Calculated properties

1. Sc2Fe3Ir (P63/mmc): r²SCAN width of the hyperbolic region 0.00 eV, mean ε2 over 800–2500 nm (interband only, no Drude term) 50